{"compound": "InGa3Te4", "space_group": "P3m1, no. 156", "method": "PBE+D3(BJ)", "a [Å]": 4.129, "c-axis lattice parameter [Å]": 16.91, "volumetric mass density [g/cm^3]": 5.548, "average nearest-neighbor distance [Å]": 2.628, "smallest first-neighbour distance of indium [Å]": 2.615, "longest center-to-vertex distance in the In coordination polyhedron [Å]": 2.819}
{"compound": "CoNi3Si4", "space_group": "R3, no. 146", "system": "under biaxial strain of +2% in the (0001) plane", "method": "PBE", "a [Å]": 6.488, "c-axis lattice parameter [Å]": 7.590, "volumetric mass density [g/cm^3]": 6.254, "average nearest-neighbor distance [Å]": 2.368, "smallest first-neighbour distance of cobalt [Å]": 2.299, "longest center-to-vertex distance in the Co coordination polyhedron [Å]": 2.426}